Calculated properties

With an optimally tuned hybrid (PBE-based), we obtain for Cu12VAs3S16 (R3c) a tuned percentage of short-range HF exchange of 24.4 % and a spread of the WF selected for tuning of 0.75 Å². With an optimally tuned hybrid (PBE-based), we obtain for β-GeSe2 a tuned percentage of short-range HF exchange of 34.3 % and a spread of the WF selected for tuning of 2.19 Å². With an optimally tuned hybrid (PBE-based), we obtain for Sn2(BF4)F3 (Pnma) a tuned percentage of short-range HF exchange of 55.2 % and a spread of the WF selected for tuning of 1.74 Å². Calculations on Sr3InP3 (Pnma) with an optimally tuned hybrid (PBE-based) yield a tuned percentage of short-range HF exchange of 25.0 % and a spread of the WF selected for tuning of 3.28 Å². Calculations on ZrSi26C27 (F-43m) with an optimally tuned hybrid (PBE-based) yield a tuned percentage of short-range HF exchange of 19.3 % and a spread of the WF selected for tuning of 2.89 Å². With an optimally tuned hybrid (PBE-based), we obtain for AgHg2GaS4 (I-42m) a tuned percentage of short-range HF exchange of 25.1 % and a spread of the WF selected for tuning of 2.29 Å². With an optimally tuned hybrid (PBE-based), we obtain for BeHgSi2P4 (I-4) a tuned percentage of short-range HF exchange of 22.3 % and a spread of the WF selected for tuning of 2.82 Å². Calculations on Rb2SnAs2 (Ibam) with an optimally tuned hybrid (PBE-based) yield a tuned percentage of short-range HF exchange of 24.5 % and a spread of the WF selected for tuning of 3.55 Å². With an optimally tuned hybrid (PBE-based), we obtain for ordered Mg0.5Hg0.5Te (R3m) a tuned percentage of short-range HF exchange of 39.9 % and a spread of the WF selected for tuning of 2.98 Å². With an optimally tuned hybrid (PBE-based), we obtain for Cs2AgVS4 (Fddd) a tuned percentage of short-range HF exchange of 30.6 % and a spread of the WF selected for tuning of 7.91 Å². With an optimally tuned hybrid (PBE-based), we obtain for SrGe3S4 (Pm) a tuned percentage of short-range HF exchange of 23.8 % and a spread of the WF selected for tuning of 2.30 Å². With an optimally tuned hybrid (PBE-based), we obtain for ordered Sr0.2Ca0.8O (C2/m) a tuned percentage of short-range HF exchange of 28.0 % and a spread of the WF selected for tuning of 1.25 Å².